HSE06 run on Hf2PdSb3 (P-4m2), Zn substituting for Pd, 1 in 4 (remark: doubtful: it includes the strain energy of another functional's geometry) finished: substitution energy = 0.60 eV
HSE06 run on pyrite-type GeN₂ (#205), C_Ge, substitution level 1/16 finished: substitution energy = 5.93 eV
HSE06 run on tetragonal YC₂ (#139), Si_C, substitution level 1/16 finished: substitution energy = 1.77 eV
HSE06 run on cubic perovskite CsSrF₃, Cl_F, substitution level 1/21 finished: substitution energy = 1.98 eV
PBEsol run on monoclinic MoInO₄ (#14), N_O (site 1 of 4), substitution level 1/32 finished: substitution energy = 2.91 eV
PBEsol run on double perovskite MgLa₂GeO₆, In_Mg, substitution level 1/4 finished: substitution energy = 5.65 eV
PET-OMat-S+D3(BJ) (machine-learned potential) run on trigonal SbS (#164), Bi_Sb (site 2 of 3), substitution level 1/18 finished: substitution energy = -0.34 eV
PBEsol run on tetragonal YAgTe₂O₈ (#82), vanadium dopant on a Te site (site 1 of 2), substitution level 1/8 finished: substitution energy = -4.41 eV
SOGGA11 run on tetragonal Ca₂Pd₄ZnGe₃ (#115), In_Pd (site 1 of 3), substitution level 1/16 (remark: doubtful: it includes the strain energy of another functional's geometry) finished: substitution energy = 1.09 eV
r2SCAN run on orthorhombic Ba₅P₄ (#64), La_Ba (14-fold site), substitution level 1/20 finished: substitution energy = 0.27 eV
r2SCAN run on rhombohedral NbWS₄ (#160), Se_S (site 3 of 8), substitution level 1/24 (remark: doubtful: it includes the strain energy of another functional's geometry) finished: substitution energy = 0.45 eV
r2SCAN+rVV10+SOC run on NiAuSn6 (C2/m), Pb substituting for Sn (site 3 of 4), 1 in 24 (remark: doubtful: it includes the strain energy of another functional's geometry) finished: substitution energy = 0.20 eV
PBEsol run on monoclinic Cu₂SiS₃, Ag_Si, substitution level 1/6 finished: substitution energy = 2.07 eV
PBEsol run on monoclinic Li₅AlS₄ (#11), Mg_Al, substitution level 1/4 finished: substitution energy = 1.66 eV
PBEsol run on orthorhombic PdNiIn₄ (#69), Zn_In, substitution level 1/16 finished: substitution energy = 0.21 eV
HSE06 run on Ta2GeO6 (Cc), Se substituting for O (site 4 of 6), 1 in 24 finished: substitution energy = 6.12 eV